DFT results

(11-26)-oriented LiNbO3-type zinc tin trioxide surface
functional: PBEsol
remark: may be polar
surface energy γ: 1.47 J/m^2

Pd4Cu3Ge (I4/mmm), (103) surface
functional: r²SCAN
surface energy γ: 1.61 J/m^2

(110)-oriented cubic calcium metatantalate surface
functional: r²SCAN
surface energy γ: 1.26 J/m^2

(100)-oriented orthorhombic ordered Mg0.25Cd0.75Te surface (Amm2, no. 38)
functional: r2SCAN+rVV10
surface energy γ: 0.40 J/m^2

(101)-oriented orthorhombic Ba2ReN3 surface (Cmce, no. 64)
functional: r²SCAN
surface energy γ: 0.51 J/m^2

(111)-oriented orthorhombic TaWB surface (Fmmm, no. 69)
functional: r²SCAN
surface energy γ: 3.48 J/m^2

(21-30)-oriented hexagonal CaCu3Al2 surface (P6/mmm, no. 191)
functional: r²SCAN
surface energy γ: 1.33 J/m^2

(011)-oriented monoclinic Bi3InTa4O16 surface (P2, no. 3)
functional: r²SCAN
surface energy γ: 0.91 J/m^2

(010)-oriented orthorhombic Y3Ni2Ga9 surface (Immm, no. 71), no spin
functional: r²SCAN
surface energy γ: 1.26 J/m^2

(201)-oriented orthorhombic Nd2PtO4 surface (Cmce, no. 64)
functional: r²SCAN
surface energy γ: 1.38 J/m^2

(01-12)-oriented trigonal barium nickel tantalate surface (P-3m1, no. 164)
functional: r²SCAN
remark: may be polar
surface energy γ: 1.47 J/m^2

(111)-oriented monoclinic AgSn2Se3 surface (C2/m, no. 12)
functional: r2SCAN+rVV10
surface energy γ: 0.44 J/m^2

(011)-oriented orthorhombic Ti3N2 surface (Immm, no. 71)
functional: r2SCAN+rVV10
surface energy γ: 2.65 J/m^2

BaSb2O6 (P-31m), (10-11) surface
functional: r²SCAN
surface energy γ: 0.88 J/m^2

(10-1)-oriented monoclinic dipotassium disilicate surface (C2/c, no. 15)
functional: r²SCAN
remark: perhaps lowered by a distortion
surface energy γ: 0.57 J/m^2

Ba13Nb14O42 (P-1), (01-1) surface
functional: r²SCAN
surface energy γ: 1.27 J/m^2